Simulation summary

compound  space group  system  theory  remark  formation energy [eV per atom]
Mg₂Zn₃SeSTe₃  C222₁, no. 20  -  HSE06  doubtful: it includes the strain energy of another functional's geometry  -0.84
AuAgNi2In  R3m  -  r2SCAN  -  0.24
Zr$_2$RuGe$_2$  P4/mbm  -  r²SCAN+SOC  -  -0.82
Sn$_4$Zn$_4$S$_7$Se  P3m1  -  PET-OMat-S (machine-learned potential)  doubtful: it includes the strain energy of another functional's geometry  -0.50
Be3HgS4  P-43m  -  SCAN  -  -0.89
TaNb5P6  R3  -  LAK  doubtful: it includes the strain energy of another functional's geometry  -0.25
Ga$_5$Al$_2$N$_7$  Imm2  ordered, space group Imm2, 48% unlike pairs  r2SCAN  -  -0.96
Sr$_2$SBr$_2$  R-3m  -  rev-vdW-DF2  -  -2.35
CaZn$_2$S$_3$  C2/m  -  PBEsol  -  -1.07
Fe$_4$Ni$_5$  I4/mmm  -  r2SCAN  -  -0.08
Fe7Mn3  P3m1  -  PBEsol  -  -0.02
Fe$_5$CoGa$_2$  Pbam  -  WC  doubtful: it includes the strain energy of another functional's geometry  -0.12
monoclinic NbTe$_2$  C2/m  -  SevenNet-l3i5 (machine-learned potential)  doubtful: it includes the strain energy of another functional's geometry  -0.46
LaAu$_2$SbAs  P4/nmm  -  HSE06  -  -0.64
TiMn$_2$B$_4$  Immm  -  PBEsol  -  -0.74
Sc$_2$Zn$_3$Si  Fmmm  -  PET-OMAD-S (machine-learned potential)  -  -0.51
LaRuPtSi2  P4/nmm  -  r2SCAN  -  -1.08
Mo$_3$Te$_2$S$_2$  C2/m  -  PBEsol  -  -0.43
Heusler HfCo$_2$Sn  Fm-3m  -  PET-OMat-S (machine-learned potential)  -  -0.39
Ba$_2$PdO$_2$F$_2$  I4/mmm  -  SCAN+rVV10  doubtful: it includes the strain energy of another functional's geometry  -2.87
La$_2$Pd$_4$In$_3$Si  P-4m2  -  r²SCAN+SOC  -  -0.74
MgHg$_4$S$_3$Se$_2$  R3m  -  MACE-MPA-0 (machine-learned potential)  -  -0.41
Mo$_4$Pt$_5$Pd  P4/mmm  -  LDA  doubtful: it includes the strain energy of another functional's geometry  -0.28
W$_2$FePt$_9$  P4/mmm  -  BEEF-vdW  -  -0.13
SrSnO$_2$Br$_2$  P4mm  -  rev-vdW-DF2  -  -1.81
MgHgZn2S4  I-42m  -  MACE-MPA-0 (machine-learned potential)  -  -0.78
Ti$_4$CoNi$_3$  P-1  ordered, space group P-1, 50% unlike pairs  PET-OMat-S (machine-learned potential)  -  -0.39
Sc3Co2Ag3  P-62m  -  optB86b-vdW  -  -0.27
MnCu$_2$Zn  P4/mmm  -  r2SCAN  doubtful: it includes the strain energy of another functional's geometry  -0.04
MoCu$_3$  Pmmm  -  r2SCAN  -  0.25
InHfZr$_2$N$_4$  P2/m  -  SevenNet-l3i5 (machine-learned potential)  -  -1.12
CuGe$_2$P$_3$  Imm2  -  HSE06  -  -0.13